Calculated properties

tetragonal Al$_{4}$FeIr$_{2}$ in P4$_{2}$/mmc
functional: MACE-MPA-0 (machine-learned potential)
isotropic shear modulus μ (Hill approximation): 99.46 GPa
E$_{VRH}$: 252.9 GPa
highest Γ-point phonon frequency of the simulation cell: 414.9 cm⁻¹
energy relative to the I4/mmm ordering: -17.74 meV atom⁻¹
Poisson's ratio (Voigt–Reuss–Hill average): 0.272
aggregate compressional wave velocity V$_{P}$: 5.937 km s⁻¹

hexagonal AmBr$_{3}$ (americium(III) bromide) in P6$_{3}$/m
functional: PBEsol
isotropic shear modulus μ (Hill approximation): 16.33 GPa
E$_{VRH}$: 41.69 GPa
elastic tensor component C$_{11}$: 44.06 GPa
elastic tensor component C$_{12}$: 15.47 GPa
elastic tensor component C$_{13}$: 29.09 GPa
elastic tensor component C$_{33}$: 56.18 GPa

cubic BiCl$_{6}$Cs$_{2}$Li in Fm-3m
functional: PBEsol
isotropic shear modulus μ (Hill approximation): 11.78 GPa
E$_{VRH}$: 30.18 GPa
elastic tensor component C$_{11}$: 38.73 GPa
elastic tensor component C$_{12}$: 15.05 GPa
elastic tensor component C$_{44}$: 11.74 GPa

orthorhombic Cr$_{5}$Hf$_{3}$ in Cmmm
functional: PET-OMat-S (machine-learned potential)
isotropic shear modulus μ (Hill approximation): 52.06 GPa
E$_{VRH}$: 134.8 GPa
Poisson's ratio (Voigt–Reuss–Hill average): 0.294
aggregate compressional wave velocity V$_{P}$: 4.172 km s⁻¹
isotropic aggregate V$_{S}$: 2.252 km s⁻¹
elastic Debye temperature θ$_{D}$: 296.5 K